α-quartz GeO2, Y_Ge-H_i pair, charge +1, spin 1/2, about C1 symmetry, nucleus: Ge with 4 O at 1.72 to 1.79 Å, 1.79 Å from the atom with the most spin
functional: r²SCAN on HSE06 geometries
remark: a lower, rearranged state exists
nuclear quadrupole coupling constant CQ of ⁷³Ge: 16.4 MHz
Voronoi spin population of the atom: -0.010 electrons